Simulation summary

According to DD-PBE0 on HSE06 geometries, Nb_Zr–O_i in monoclinic zirconia (charge -2, spin 1/2, about C1 symmetry, nucleus: O with 1 Nb at 2.09 Å, 2 Zr at 2.09 to 2.17 Å and 2 O at 2.32 to 2.37 Å, part of the defect, 2.09 Å from the atom with the most spin) has an isotropic part of the ¹⁷O hyperfine tensor of -1.21 MHz, a ¹⁷O dipolar hyperfine coupling T (A∥ = a_iso + 2T) of -4.92 MHz, a CQ(¹⁷O) of 2.06 MHz and a ∫(ρ↑ − ρ↓) dV over the atom's Voronoi cell of 0.029 electrons.
At the B3LYP-D4/C-PCM level, the second transition state in the aqueous oxidation of the Si-Ge bond of Si(OH)2F-GeH3 (a cluster model of SiGe) by peracetic acid (3 further explicit waters, etchant at 1 mol/L, multistep oxidation; at this point: Ge-O forms, Si-Ge breaks, O-O breaks and H transfer) shows a length of the Si–Ge bond to the leaving group of 2.480 angstrom and an absolute value of the imaginary frequency of 446 cm^-1.
According to rev-vdW-DF2, scission of surface-bound Ir(CH2CHCH2)(CO)3 into surface-bound Ir(CO)3 and CH2CHCH2 on Ir(111) predosed with O to 7.4 atoms/nm² (1.61 nm² cell) (remark: this method missed its lab check on clean surfaces' barriers; a ligand is bound by another atom than usual; an adsorbed state may be short-lived; the barrier may be far too high, as the path may not begin at the reactant's lowest pose; a lower path, on which other bonds change too, may exist) has an energy barrier for the surface reaction from the adsorbed initial state of 1.61 eV.
At the r²SCAN-D4/SMD//B3LYP-D4 with 12 explicit outer waters level, the aqueous half-reaction [WO2F3(OH)]²⁻ + e⁻ ⇌ [WO2F3(OH)]³⁻ (remark: the method's mean absolute error on like measurements is 0.30 V) shows an E⁰ vs. standard hydrogen electrode of -1.51 V.
According to HSE06 on r²SCAN geometries, an O atom (neighbours Zn at 1.93 Å (which has 5 O), Ga at 1.94 Å (3 O), Zn at 2.10 Å (4 O), Zn at 2.10 Å (4 O); 3.27 Å from the defect) at an O vacancy (charge 0; the missing O was bonded to 2 Ga and 2 Zn; nearest metals Zn at 1.5 Å, Ga at 1.5 Å, Zn at 2.3 Å, Ga at 2.3 Å and Ga at 3.5 Å) in non-crystalline In–Ga–Zn oxide with [In]:[Ga]:[Zn] = 1:3:2 (remark: such values missed their lab check; a learned potential made the glass) has a ¹⁷O QCC (C_Q) of 2.95 MHz and a ηQ of 0.55.
According to r²SCAN+rVV10, a C atom (in a molecule with no bond to the surface; bonded to N and 3 C) of intact adsorbed tBuNH2 on amorphous SiO2 with 4.1 OH per nm² (coverage 0.69 per nm²) (remark: one small patch, and a learned potential made the glass; the surface is metastable, as it has a lower form; at best metastable, as a reacted form is lower) has a d(C–N) of 1.49 angstrom, a smallest bonded C–C distance of 1.52 angstrom, a length of the longest carbon–carbon bond of 1.53 angstrom and a z coordinate relative to the highest non-hydrogen atom of the slab without adsorbate of 0.2 angstrom.
At the PW6B95-D3(BJ)//ωB97X-D3(BJ) level, the gas-phase proton-transfer reaction MoF5 + N2H4 → Mo(NH2NH)F4 + HF (remark: the same calculation in ωB97M-V missed its lab check on activation energies) shows an enthalpy of the doublet transition state relative to the separated reactants at 298 K of -46.0 kJ mol⁻¹.
At the r²SCAN+rVV10 level, an F atom (in F6Mo; bonded to Mo; accepting an H bond from O; one of 4 alike) of reacted MoF6 (turned into F6MoO (with O from the slab, on Ga)) on GaN(0001) surface with 3/4 of the topmost Ga atoms terminated by OH and the remaining 1/4 by H2O (coverage 0.95 per nm²) (remark: the slab has an unscreened polarization field; the surface is metastable, as it has a lower form; other products may be lower) shows a d(F–Mo) of 1.89 angstrom, a H-bond distance as acceptor, measured to the H on the donor O of 1.91 angstrom and a z coordinate relative to the highest non-hydrogen atom of the slab without adsorbate of 2.0 angstrom.
At the harmonic transition-state theory on optB88-vdW//rev-vdW-DF2 level, the reaction Ti(N(CH3)2)4* → Ti(CH3NCH2)(N(CH3)2)3* + H* on Si/Ti-terminated C54-TiSi2(131) (axes a < b < c) (remark: the same calculation in rev-vdW-DF2 missed its lab check on barriers) shows a log10(kf/s⁻¹) at 200 °C of 4.2, a log10(kf/s⁻¹) at 300 °C of 5.8, a log10(kf/s⁻¹) at 400 °C of 6.9, a lg(k_rev/s⁻¹) at 300 °C, site-normalised, unit coverages of 1.8 and a reactive sticking coefficient at 300 °C (log10) of 0.0.
At the LAK on r²SCAN geometries level, an O atom (bonded to 2 Ga and 1 Zn at 1.83 to 2.02 Å) in amorphous Ga-Zn oxide (Ga:Zn = 5:1) (defect-free, quenched sample 8) (remark: such values missed their lab check; a learned potential made the glass) shows a ¹⁷O QCC (C_Q) of 5.06 MHz.
At the DD-PBE0 on HSE06 geometries level, Ga_Si–Cr_i in diamond cubic silicon (Fd-3m) (charge 0, spin 5/2, about C3v symmetry, nucleus: Cr with 9 Si at 2.50 to 2.76 Å and 1 Ga at 2.51 Å, part of the defect and with the most spin) shows a ∫(ρ↑ − ρ↓) dV over the atom's Voronoi cell of 3.686 electrons.
According to r²SCAN with HSE06 band edges, B on As's site in InAl3As4 (P-43m) (an ordered alloy, in the growth that favours it most, with chemical potentials relative to the elements of -0.11 eV for B and -0.78 eV for As) (remark: not checked against measurements) has a formation energy at the VBM for charge state +2 of 4.18 eV, a formation energy at the VBM for charge state 0 of 3.42 eV, a formation energy at the VBM for charge state -2 of 4.46 eV and a formation energy with the Fermi level at midgap of 2.31 eV.